We ran r²SCAN+rVV10 on rhombohedral Li<sub>2</sub>Ca<sub>2</sub>N (R-3m) and found that its shear elastic modulus is 12 GPa and its Young modulus is 30 GPa.
We ran DFT-r2SCAN on tetragonal CoNiGa<sub>8</sub> (P4/mmm) and found that its shear elastic modulus is 17 GPa and its Young modulus is 47 GPa.